formula  symmetry  functional  remark  energy of formation [eV per atom]
N2PTl  Fd-3m  DFT-PBEsol  -  -0.18
AsNiY  P63/mmc  TPSS  -  -1.08
CuPtTiZn  I-4m2  RPA@r2SCAN  -  -0.53
AlCdCuTe3  Cm  WC  -  -0.29
BeZnCd4S6  Cm  r2SCAN+SOC  -  -0.91
B4InPSb4  I-4  RPA@r2SCAN  -  0.24
monoclinic AlNbO4  -  r2SCAN+D3(BJ)  doubtful: it includes the strain energy of another functional's geometry  -3.10
Co2Ge2Pb  P-3m1  DFT-PBEsol  -  0.10
InTeZn5  P4/mmm  DFT-PBEsol  -  0.11
As2Cr  Pnnm  DFT-PBEsol  not the ground state  -0.11
Co4MgSc  F-43m  OFR2  doubtful: it includes the strain energy of another functional's geometry  -0.21
Al9IrMo2  P312  DFT-PBEsol  -  -0.29
Cd3SSeTe  C2221  DFT (LDA)  doubtful: it includes the strain energy of another functional's geometry  -0.49
CdLi4N2  R-3m  DFT-PBEsol  -  -0.33
CsH6IrSr  F-43m  r2SCAN+SOC  -  -0.53
Au2SnTe3  Cmc21  r2SCAN+D3(BJ)  doubtful: the cells may differ in a second way, such as a distortion that only some of them made, so their differences needn't come from the stated change  -0.03
GdI6In2Rb  R3  hybrid DFT (HSE06)  -  -1.25
Ni2GaSi  P4/mmm  DFT-PBEsol  -  -0.46
C2InO6Rb  R-3  SevenNet-0 (machine-learned potential)  -  -1.65
Ga4Hf3Mo2Ti3  C2/m  BEEF-vdW  -  -0.38
Ag2CuPS4  I-4  DFT-PBEsol  -  -0.24
Ge2Ni3Ru3Si  P-62m  MACE-MPA-0 (machine-learned potential)  -  -0.33
Au2Pd3Ti  Cmmm  SevenNet-l3i5 (machine-learned potential)  -  -0.44
CCa2I2N2  C2/m  DFT (r2SCAN)  -  -1.47